DFT results

Formula	Space group	System	Method	Remark	Result
BaSnHf2O6	Pmm2	ε_biax = -0.8% in the (001) plane	r2SCAN	doubtful	mean electron effective mass 0.94 m_e
AlB3N4	Imm2	at 2 GPa	PET-OMAD-S+D3(BJ) (machine-learned potential)	-	volume 9.0 Å³/atom
LiAgCl2	P4/mmm	-	PBE	-	bulk modulus 37 GPa
InGaSe2	P6_3mc	-	LDA	-	formation energy -0.50 eV/atom